Simulation summary

| formula | case | method | remark | highest force resisting the escape of Cl from the surface [eV/Å] | outward z-displacement of Cl at max. force [Å] | ejection angle from the surface normal as the Cl clears the surface [°] | lateral kinetic energy of the Cl atom as it clears the surface [eV] | Ek(slab) when the Cl gets clear of the surface [eV] | displacement of the most displaced slab atom as the chlorine atom clears the surface [Å] |
|---|---|---|---|---|---|---|---|---|---|
| HCl-dosed clean amorphous InGaZnO₄, 3.4 HCl/nm² | recoil ejection of Cl from the surface, Cl atom 0.01 Å below the topmost atom, with 1 Cl-In bond to the surface, 4.921 eV recoil along the outward surface normal, 1.16 nm² cell, 0 K, single trajectory | r2SCAN molecular dynamics | the fragment may still share charge with the slab where its flight was stopped; a learned potential made the glass | 1.87 | 0.80 | 25 | 0.26 | 0.23 | 0.63 |